First-principles data

With DFT (PBE), we obtain for LiBeN [#62] a net magnetic moment of 0.00 μB/atom. With DFT (PBE), we obtain for Ti2TaB6 [R-3m] a net magnetic moment of 0.00 μB/atom. Calculations on Au2TaI2F5 [P-1] with r²SCAN+rVV10 yield a net magnetic moment of 0.00 μB/atom. Calculations on Mg2ZnP2 [P21/c] with HSEsol yield a net magnetic moment of 0.00 μB/atom. Calculations on Fe₂Al₂Mo₂O₁₃ [#149] with DFT (r2SCAN) (remark: the magnetic order is undecided) yield a net magnetic moment of 0.00 μB/atom. Calculations on YOI [P4/nmm] with r²SCAN+D3 yield a net magnetic moment of 0.00 μB/atom. With DFT (PBE), we obtain for Ag₃NiTeF₃ [#182] a net magnetic moment of 0.25 μB/atom. With r²SCAN+U, we obtain for NiSnO2(OH)2 [Fdd2] a net magnetic moment of 0.00 μB/atom. With r²SCAN+rVV10, we obtain for NaCo3O6 [C2/m] a net magnetic moment of 0.00 μB/atom. Calculations on Mn₂Au₄ZnAl [#123] with DFT (PBE) yield a net magnetic moment of 0.00 μB/atom. With DFT (r2SCAN), we obtain for FeSbSe [#14] a net magnetic moment of 0.00 μB/atom. Calculations on CuSbSCl2 [Cmcm] with HSE06+D3 yield a net magnetic moment of 0.00 μB/atom. Calculations on VO [#194] with PBE+U yield a net magnetic moment of 0.00 μB/atom. Calculations on CrGe [#198] with DFT (r2SCAN) yield a net magnetic moment of 0.00 μB/atom. Calculations on EuTiTaO₆ [#149] with DFT (r2SCAN) (remark: the magnetic order is undecided) yield a net magnetic moment of 0.67 μB/atom. Calculations on Ba₂Cu₃P₄ [#72] with DFT (r2SCAN) yield a net magnetic moment of 0.00 μB/atom.